## AuAl2 (Fm-3m), free-standing 0.83 nm diameter [100] nanowire, Al12Au6 per period, 18 atoms in total
DFT-r2SCAN results
remark: not checked against measurements
per-atom excess energy E_exc vs. bulk (0 K): 0.822 eV atom⁻¹
excess energy per unit nominal surface area at 0 K: 1.51 J/m²

## an extra Be atom in amorphous Zr41Si11N48, relaxed from the largest voids, mean over sites
DFT-r2SCAN results
remark: a learned potential made the glass
magnetic moment on Be at its relaxed site: 0 μB
relaxed NN distance around Be: 1.66 Å